Calculated properties

DFT-PBE gives CCr4Mo4N7 in P3m1 (under biaxial strain of +1.6% in the (0001) plane) (remark: doubtful) a unit cell dimension a of 2.829 angstrom, a unit-cell edge length c of 21.61 angstrom, a theoretical density of 7.782 g/cm3, an average nearest-neighbor distance of 2.095 angstrom, a distance from chromium to the closest atom in its first coordination shell of 2.052 angstrom and a maximum first-shell bond length around chromium of 2.077 angstrom.
DFT (LDA) gives 2H-GeSi a V/N of 21.1 Å³ per atom.